Computed values

r2SCAN on HSE06 geometries predicts that the $\mathrm{Si_{Hf}}$–$\mathrm{C_{O}}$ complex in baddeleyite-type hafnium(IV) oxide (charge +1, spin 1/2, on the O site with 4 Hf at a mean 2.20 Å, about C1 symmetry, nucleus: Hf with 7 O at 2.01 to 2.37 Å, 3.37 Å from the atom with the most spin) (remark: this charge is never the stable one) has a net spin on the atom (in its Voronoi cell) of 0.006 electrons.